Simulation summary

formula	system	method	remark	result
Mg lattice diffusion in face-centred cubic Cu	-	PBEsol	the same calculation in r2SCAN missed its lab check	energy of the substitutional Mg above the most stable state of Mg there 0.00 eV; energy of the pair of substitutional Mg and a vacancy on Cu sites above the most stable state of Mg there 1.09 eV
Mg diffusion along the coincidence interface of Cu(111) with C-terminated 3C-SiC(-1-1-1)	commensurate 13:9 interface supercell, rotated 13.9°, SiC strained -1.4%/-1.4%	PBEsol	the same calculation in r2SCAN missed its lab check; an idealized interface	energy of the substitutional Mg above the most stable state of Mg there 0.00 eV; energy of the pair of substitutional Mg and a vacancy on Cu sites above the most stable state of Mg there 0.45 eV
boundary diffusion of Mg in fcc Ir along the Σ11 (113)[1-10] symmetric tilt boundary	-	r2SCAN	this method missed its lab check	energy of the substitutional Mg above the most stable state of Mg there 0.00 eV; energy of the pair of substitutional Mg and a vacancy on Ir sites above the most stable state of Mg there 0.93 eV